Within PBEsol+DMFT, a neutral Cl vacancy (site 2 of 3) in CaMnCl6 (space group C2) (32-atom cell) is found to have a largest long-lived d-shell local moment in the paramagnetic state of 4.049 μB and a largest instantaneous d-shell magnetic moment of 4.147 μB.
Within PBEsol+DMFT, a (100)-oriented surface of tetragonal intermetallic MnNi2Zn (space group I4/mmm, #139) (3.7 Å thick layer) is found to have a largest long-lived d-shell local moment in the paramagnetic state of 3.812 μB and a largest instantaneous d-shell magnetic moment of 3.901 μB.